First-principles data

At the r²SCAN+rVV10 level, one adsorbed Ni atom on an Ir(100) substrate (remark: functionals disagree on its spin) shows a nearest-neighbor Ir distance at the lowest-energy site of 2.48 Å, a height above the topmost atom of the clean surface at the most stable adsorption site of 1.59 Å, a net Bader charge at the lowest-energy adsorption site of 0.32 e and a magnitude of the adatom's Hirshfeld magnetic moment (spin only) at the lowest-energy site of 1.05 Bohr magnetons.